DFT results

crystal  case  functional  remark  result
α-cristobalite SiO2(101) with 4.9 single silanols per nm²  etch step (*NH)SiF2(CH3) + HF(g) + H2O(g) → *NH2 + H2O(g) + SiF3(CH3)(g) (HF breaking the last Si-N back bond, with H2O as the proton's relay), 1.63 nm² cell  HSE06-D3(BJ)//r²SCAN+rVV10 with a ωB97M-V cluster correction  not checked against measurements  co-adsorption energy of both molecules before reaction (negative if bound) -1.26 eV; reaction energy (from the separated reactants to the separated products) -0.47 eV; reaction energy (from the separated reactants to the adsorbed products, before desorption) -1.31 eV; desorption energy of both gaseous products 0.84 eV
Ge(100)-(2×1):H with one H per dimer atom  etch step (*Ge)GeF3 + HF(g) + NH3(g) → *GeH + GeF4(g) + NH3(g) (HF breaking the last Ge-Ge back bond, with NH3 as the proton's relay; once the site has reacted with 2 HF), cell area 1.28 nm²  r²SCAN+rVV10  not checked against measurements  co-adsorption energy of both molecules before reaction (negative if bound) -1.26 eV
β-Si3N4(0001) with a mixed termination of 6.0 NH2 nm⁻² and 6.0 NH nm⁻²  etch step (*N)2(*NH)SiF + HCl(g) + NH3(g) → (*N)2SiClF···*NH2 + NH3(g) (HCl adding across the Si-N back bond (to *NH), with NH3 as the proton's relay), cell area 1.50 nm²  HSE06-D3(BJ)//r²SCAN+rVV10 with a ωB97M-V cluster correction  not checked against measurements; a proton is already shared or passed in the adsorbed state  co-adsorption energy of both molecules before reaction (negative if bound) -1.60 eV
Si0.5Ge0.5(100)(2×1) with two H per dimer (one on each atom)  etch step (*GeH)(*Si)2Si(OH) + H2O(g) + H2O(g) → (*GeH)(*Si)Si(OH)2 + *SiH + H2O(g) (H2O breaking the Si-Si back bond, with a second H2O as the proton's relay), reactant geometry at Si: r(Si–O) = 1.66, r(Si–Si) = 2.35 and 2.36, r(Si–Ge) = 2.47 Å, scissile bond 2.36 Å, A_cell = 1.22 nm²  rev-vdW-DF2//r²SCAN+rVV10  not checked against measurements; one random arrangement of the alloy  co-adsorption energy of both molecules before reaction (negative if bound) -0.90 eV; reaction energy (from the separated reactants to the separated products) -0.39 eV; reaction energy (from the separated reactants to the adsorbed products, before desorption) -0.76 eV; desorption energy of the gaseous product 0.37 eV
OH- and H-covered (10-10) face of AlN (one OH on each topmost aluminum, one H on each topmost nitrogen)  etch step *Al + *OH + HCl(g) + H2O(g) → *Al-Cl + H2O(g) + H2O(g) (HCl turning OH into H2O, with H2O as the proton's relay), cell area 0.93 nm²  HSE06-D3(BJ)//r²SCAN+rVV10  not checked against measurements; the surface is metastable, as it has a lower form  co-adsorption energy of both molecules before reaction (negative if bound) -1.00 eV; reaction energy (from the separated reactants to the separated products) -0.29 eV; reaction energy (from the separated reactants to the adsorbed products, before desorption) -1.28 eV; desorption energy of both gaseous products 0.98 eV